First-principles data

r2SCAN + T-matrix and Boltzmann transport gives a N-for-O substitution in alpha-Ga2O3 (charge -1, no free-carrier scattering, 1e20 defects/cm³, averaged over directions) (remark: this method missed its lab check on dopants that give free carriers; the defect's scattering is probably a little low) a lattice thermal conductivity reduction at 300 K of 2.3 % and a 1/κ_defective − 1/κ_pristine at 300 K of 1.4 m K/kW.
r2SCAN+rVV10 on rev-vdW-DF2 geometries gives an ordered monolayer of the amine C6H7N (R-NH2 → RNH2*, R = phenyl) on adsorbate-free Cu(111) surface (5.21 molecules per nm², 2 per cell) (remark: not checked against measurements; not every molecule is bonded to the surface) a grafting energy per molecule from the vapour onto the ungrafted surface (favourable when negative) of -0.78 eV.
rev-vdW-DF2//r2SCAN+rVV10 gives the reaction HexSH → C6H13S* + H* (by S-H scission; HexSH = hexanethiol) on bare W(110) (1.13 nm² cell) (remark: not checked against measurements) a reaction energy from the separated reactants to the adsorbed products of -3.59 eV.
LAK on r2SCAN geometries predicts that an O atom (bonded to 2 In and 1 Ga; 2.21 Å from the defect) at an O vacancy (charge 0; the missing O was bonded to 2 In and 1 Ga; nearest metals In at 1.5 Å, In at 1.8 Å, Ga at 1.9 Å, Ga at 3.5 Å and In at 3.6 Å) in amorphous InGaO_x (In/Ga = 2/1) (remark: such values missed their lab check; a learned potential made the glass) has a ¹⁷O NMR quadrupolar coupling parameter C_Q of -3.32 MHz.